Computed values

| formula | system | method | remark | isotropic ¹⁷⁷Hf hyperfine coupling a [MHz] | axial ¹⁷⁷Hf hyperfine coupling b (A∥ = a + 2b) [MHz] |
|---|---|---|---|---|---|
| baddeleyite-type hafnium oxide | C–S defect pair (CO–SO), charge +1, spin 1/2, on the O site with 3 Hf at a mean 2.08 Å and the O site with 3 Hf at a mean 2.08 Å, about C1 symmetry, nucleus: Hf with 6 O at 2.03 to 2.27 Å, 1 C at 2.25 Å and 1 S at 3.22 Å, 2.25 Å from the atom with the most spin | r2SCAN on HSE06 geometries | the isotropic part lacks core polarization | 15.4 | 3.06 |